DFT results

When the Cu adatom on Al-terminated C2/m CuAl(11-1) (top atoms shifted to the lowest form found in the cut's own cell, cell with β = 125°) is calculated with PBEsol + transition-state theory with r2SCAN vibrations (remark: the same calculation in r2SCAN missed its lab check on pure metals' adatoms; its lowest form is Cu on Al's site plus Al adatom; a lower form of the defect may exist; this form of the face wouldn't be stable in equilibrium; the path runs obliquely to this direction), the lg D_defect (D in cm²/s, 300 °C, ⊥ [1-10]) is -6.9, the log10 of the surface diffusion coefficient for mass transport times layer thickness, δD_s in cm³/s, at 100 °C across [1-10] for the stoichiometric crystal is -24.9, the log10 of the surface diffusion coefficient for mass transport times layer thickness, δD_s in cm³/s, at 300 °C across [1-10] for the stoichiometric crystal is -19.5 and the log10 of the surface diffusion coefficient for mass transport times layer thickness, δD_s in cm³/s, at 400 °C across [1-10] for the stoichiometric crystal is -18.0.

We ran r2SCAN+rVV10 on a surface Mo atom (bonded to O and 10 Mo, and to S of the adsorbate; 1.0 Å below the adsorbate-free surface's top heavy atom) beside intact adsorbed BuSH on Mo(110) surface with a 1/2 ML (2×1) oxygen overlayer in threefold sites (areal coverage of 0.89 per square nanometer) (remark: at best metastable, as a reacted form is lower) and found that its internuclear distance of the molybdenum-oxygen bond is 2.11 Å, its shortest Mo–Mo bond is 2.60 Å, its max. Mo-Mo bond distance is 3.25 Å and its d(Mo–S_ads) is 2.59 Å.

We ran r²SCAN on an O atom (bonded to 4 Ga; 3.92 Å from the defect) at interstitial H (charge -1; as H on metal; nearest metals Ga at 1.7 Å, Ga at 2.0 Å, Ga at 2.5 Å, Zn at 2.9 Å and Ga at 3.1 Å) in a-Ga-Zn-O (cation ratio Ga:Zn = 5:1) (remark: not checked against measurements; a learned potential made the glass; usually not the lowest form at this charge; without the cell's charged background, about 0.2 eV higher per unit of positive charge; with the core hole its sign may differ) and found that its O 1s XPS binding energy shift (initial-state approximation) referenced to the mean of all O sites in the defect-free film is -0.27 eV and its initial-state oxygen 1s core-electron binding energy minus that of the same atom without the defect is -0.14 eV.

We ran PBEsol on wurtzite Al0.75Sc0.25N with Y on 16.7% of the cation sites ((0001) film at +2% biaxial strain, one quasi-random Al28Sc12Y8N48 cell) (remark: the same calculation in r2SCAN+rVV10 missed its lab check) and found that its electromechanical coupling coefficient k_t² is 34.1 %.

We ran r2SCAN+rVV10 on Zn (single atom) / free-standing pristine 1L 1T-ZrS2 (remark: not checked against measurements) and found that its ΔE‡ for passage through the sheet, relative to the landing site is 2.75 eV.

We ran r2SCAN-D4//ωB97X-D3(BJ) on the removal of one chlorine atom from an isolated SnCl3(NC4H8) molecule to leave SnCl2(NC4H8) (ligand: pyrrolidino) (remark: not checked against measurements) and found that its 0 K bond dissociation energy is 2.98 eV.

We ran rev-vdW-DF2 on H* on clean β-Mo2N(001) (surface concentration 0.69E14 cm-2) (remark: the same calculation in r2SCAN+rVV10 missed its lab check; the surface is metastable, as it has a lower form) and found that its electronic adsorption energy ΔE_ads, exothermic negative is -2.90 eV and its adsorption energy per half H2 molecule consumed, free H2 as reference is -0.47 eV.

We ran r²SCAN on a Si dangling bond (backed by two Si and one O) with added H near the interface of HfO2 on Si(001) (0.5 Å into the Si from interface 1, the upper (001) face of Si against HfO2) (remark: one site in one model; shallow levels aren't counted; a lower structure may be missing) and found that its charge state of lowest formation energy over the whole Si band gap is 0.00 e.

When the reaction OH* + tBuCOOH → O2CtBu* + H2O (tBuCOOH = pivalic acid) on amorphous HfO2 surface with an OH density of 6.7 nm⁻² (A = 1.19 nm² per cell) is calculated with HSE06-D3(BJ)//r2SCAN+rVV10 (remark: not checked against measurements; one patch of a glass that a learned potential made; other bonds change too), the E(adsorbed products) − E(separated reactants) is -1.72 eV, the reaction energy between isolated reactants and isolated products is -0.53 eV and the ΔE_des (gaseous product) is 1.18 eV.

We ran PBEsol on perovskite SrTiO3 with 1 Hf for Ti in 4 formula units ((001) film at -1% biaxial strain, space group P1, pseudocubic axes a ≤ b) (remark: the same calculation in PBEsol on the r2SCAN+rVV10 structure missed its lab check; functionals give different space groups; for one orientation of the dopants) and found that its optical dielectric constant ε_opt (E ∥ a) is 5.66, its ion-clamped dielectric constant along b is 5.66 and its ε_∞ (E ∥ c) is 5.46.

We ran PBE0-D3(BJ)//ωB97X-D3(BJ) on the electron-induced dipolar dissociation of gaseous SbF2Cl into Cl⁻ and SbF2⁺ (remark: not checked against measurements) and found that its thermochemical reaction threshold ΔE(0 K) is 8.79 eV.

When the gas-phase ion-pair formation e⁻ + PdH(acac) → Pd(acac)⁺ + H⁻ + e⁻ (acac: acetylacetonato) is calculated with B2GP-PLYP-D3(BJ)//ωB97X-D3(BJ) (remark: not checked against measurements), the thermochemical reaction threshold ΔE(0 K) is 9.23 eV.